Simulation summary

| formula | case | theory | remark | +4/+3 transition level above the VBM of bixbyite In2O3 [eV] |
|---|---|---|---|---|
| N substituting for O close to the interface between amorphous Al2O3 and bixbyite In2O3(001) | depth into In2O3 (bixbyite) from interface 1: 7.2 Å | TASK | one site in one model; a metastable level in HSE06; the defect moves or rebonds away from this site; includes a wider rearrangement of the stack; an unsure charge correction; the same calculation in HSE06 missed its lab check | 0.49 |